Simulation summary

Formula	Space group	Theory	Result
Li2P2S6	#12	r2SCAN meta-GGA	nearest-neighbour P–S distance 1.98 Å; nearest-neighbour Li–S distance 2.56 Å
V2SiO7	Pa-3	r2SCAN meta-GGA	nearest-neighbour V–O distance 1.68 Å; nearest-neighbour Si–O distance 1.76 Å